DFT results

compound; system; method; remark; adsorption energy (S taken from gaseous H2S minus H2, negative if exothermic) [eV]
S adatom on Ru(0001); S coverage 1.7 atoms/nm², lowest-energy site; RPBE on rescaled rev-vdW-DF2 geometries; the same calculation in rev-vdW-DF2 missed its lab check on pure metals; -2.13